AlAu in P21/m, #11, Al-rich by 0.2 at.%, β = 92°
functional: PBEsol + dilute-defect thermodynamics
remark: the same calculation in r2SCAN missed its lab check on diffusion in compounds; a lower path may exist
effective activation energy for diffusion via Au vacancies along the b axis at 300 °C (formation + migration): 1.26 eV
Q_eff ∥ b (300 °C, Al antisite-vacancy pair, formation + migration): 1.01 eV
Q_eff ∥ b (300 °C, Au antisite-vacancy pair, formation + migration): 3.96 eV
total effective activation energy along b for diffusion by vacancy pairs (divacancies) at 300 °C, formation plus migration: 1.97 eV
sum of effective formation and migration energies for Al interstitial diffusion along b at 300 °C: 1.61 eV